Computed values

With HSE06 ΔSCF on r²SCAN+rVV10 geometries, we obtain for a surface N atom (bonded to 3 Al, and to Si of the adsorbate; 0.2 Å above the adsorbate-free surface's top heavy atom; one of 2 alike) beside reacted Si2Cl6 (split into Cl4Si2 (on Al and N) and 2 × Cl (on Al)) on clean AlN(10-10) slab (θ = 1.08 nm⁻²) (remark: its lab check passed, but had no case like this; other products may be lower) a core-level N 1s binding energy (from the vacuum level of the adsorbate-free surface, calibrated to one measured line) of 402.75 eV and a core-level N 1s binding-energy shift (relative to the substrate's own line) of 1.63 eV.
Calculations on Cu at the Σ19(331)[1-10] STGB in fcc Al (one impurity atom per 0.87 nm²) with r2SCAN (remark: only its sign was checked against measurements) yield a Rice-Wang change in the work of separation per solute atom (negative if embrittling) (solute left where the cleavage finds it) of 0.56 eV and a change in the work of separation per area (solute left where the cleavage finds it) of 0.10 J/m².
Calculations on a Ga atom (bonded to 5 O; to 4 O without the defect; 3.45 Å from the defect) at interstitial H (charge -1; as H on metal; nearest metals Ga at 1.6 Å, In at 2.1 Å, In at 2.6 Å, In at 3.2 Å and In at 3.5 Å) in amorphous In-Ga oxide (In:Ga = 2:1) with HSE06 on r²SCAN geometries (remark: such values missed their lab check; a learned potential made the glass; usually not the lowest form at this charge) yield a quadrupole coupling C_Q of ⁷¹Ga of -8.9 MHz.
Calculations on an O atom (bonded to 2 In and 2 Zn; 2.92 Å from the defect) at an O vacancy (charge +2; the missing O was bonded to 1 In, 2 Ga and 1 Zn; nearest metals In at 2.1 Å, Zn at 2.3 Å, Ga at 2.4 Å, Ga at 2.4 Å and In at 2.8 Å) in amorphous oxide with a metal composition of In:Ga:Zn = 1:3:2 with r2SCAN (remark: such values missed their lab check; a learned potential made the glass) yield a quadrupole coupling C_Q of ¹⁷O of -1.59 MHz and a field-gradient asymmetry η of 0.34.